| formula | space group | system | method | remark | result |
|---|---|---|---|---|---|
| isolated Cu adatom on 2 ML of pseudomorphic Rh on Ir(111) | - | - | transition-state theory on PBEsol | not checked against measurements; the added element's arrangement is assumed; only a scale, as the barrier is under 3 kT | rate per path of hopping in the easiest direction (250 °C) 1.4e+11 s⁻¹; rate per path of hopping in the easiest direction (400 °C) 2.5e+11 s⁻¹ |
| monoclinic HfO₂ | #14 | point defect Oᵢ, charge -1, spin 1/2, about C1 symmetry, nucleus: Hf with 8 O at 2.05 to 2.32 Å, 2.18 Å from the atom with the most spin | r2SCAN on HSE06 geometries | this charge is never the stable one | net spin on the atom (in its Voronoi cell) -0.012 electrons |
| α-cristobalite SiO2(101) with 4.9 Cl per nm² | - | reaction SiMe3(NMe2) → SiMe3* + NMe2* (opening one of the surface's Si-O bonds; SiMe3(NMe2) = (dimethylamino)trimethylsilane), 1.63 nm² cell, gas at 10 Pa | transition-state theory on rev-vdW-DF2//r2SCAN+rVV10 | this method missed its lab check on sticking probabilities; with estimated vibrations | log10 of the rate constant of the reaction from the adsorbed state in s⁻¹ (250 °C) -18.7 |
| bare Mo(110) | - | reaction MoCl5 → MoCl4* + Cl* at a full inhibitor layer of butyl(dimethylamino)dimethylsilane (bound by SiMe2(nBu)(NMe2) → SiC8H20N* + ½ H2; 2.0 per nm²), 1.54 nm² cell, gas at 10 Pa | transition-state theory on r2SCAN+rVV10 | not checked against measurements; an upper limit; other bonds change too; the adsorbed precursor is ionized, so this holds only at about one per cell; the inhibitors move aside, over an unknown barrier; with estimated vibrations | log10 of the net rate per site in s⁻¹, ignoring competing reactions (250 °C) 4.1; log10 of the net rate per site in s⁻¹, ignoring competing reactions (400 °C) 4.1; log10 of the net rate per site in s⁻¹, ignoring competing reactions (550 °C) 4.0 |
| TaBr₅(a) → TaBr₄(a) + Br(a) on the Si-terminated (101̄2) face of TaSi₂ | - | - | harmonic transition-state theory on rev-vdW-DF2 | this method missed its lab check on barriers | log10 of the forward rate constant in s⁻¹ (200 °C) 10.5; log10 of the forward rate constant in s⁻¹ (300 °C) 10.9; log10 of the forward rate constant in s⁻¹ (400 °C) 11.1; log10 of the backward rate constant in s⁻¹ (300 °C, per site at unit coverages) 2.9; log10 of the reaction probability per collision from the gas (300 °C) 0.0 |
| gaseous BEtCl | - | name: chloro(ethyl)boron | ωB97X-D3(BJ) | - | B-C distance (center to ligand) 1.558 Å; B-Cl distance 1.732 Å; C-B-Cl angle 126 degrees |
| Si–C bond cleavage in Si(NH₂)₃-CH₂SiH₃ (a cluster model of SiCN) by HF₂⁻ in aqueous solution | - | with 3 extra explicit water molecules and 1 M etchant, via an associative route | ωB97M-V/C-PCM//B3LYP-D4 | this method missed its lab check; probably overstates the barrier, as another protonated group would leave first | Gibbs energy barrier at 25 °C (largest rise from the reactants or any minimum reached first, even off the path) 119.8 kJ/mol; log10 of the Eyring rate per bond in s⁻¹ (25 °C, 1 mol/L of etchant) -8.2 |
| amorphous In-Ga-Zn oxide (In:Ga:Zn = 3:1:2) | - | Zn atom (neighbours O at 1.96, 1.98, 2.02, 2.07 and 2.45 Å; nearest metal Ga at 2.93 Å; 2.88 Å from the defect) at interstitial H (charge 0; as H on metal; nearest metals Zn at 1.7 Å, In at 1.9 Å, In at 2.8 Å, Zn at 2.9 Å and Zn at 3.0 Å) | HSE06 on r2SCAN geometries | a learned potential made the glass; the structure isn't a minimum in HSE06; the isotropic part lacks core polarization; this form is never the stable one in HSE06 | isotropic ⁶⁷Zn hyperfine coupling -11.1 MHz; principal ⁶⁷Zn hyperfine value (smallest in size) -10.7 MHz; principal ⁶⁷Zn hyperfine value (middle in size) -11.1 MHz; principal ⁶⁷Zn hyperfine value (largest in size) -11.6 MHz |